Compound, Case, Theory, Remark, Mean initial-state Ge 2p binding energy shift relative to the average in the Ge interior [eV], Minimum initial-state Ge 2p core-level shift relative to the mean line inside the Ge [eV], Maximum initial-state Ge 2p core-level shift relative to the mean line inside the Ge [eV]
GeO2 on Ge(001), model's 23 Ge atoms bonded to four O in the amorphous GeO2 in a stack, PBEsol on HSE06 geometries, atoms' shifts narrowly missed their lab check; one small model of the interface; includes this model's interface dipole, 0.20, 0.01, 0.53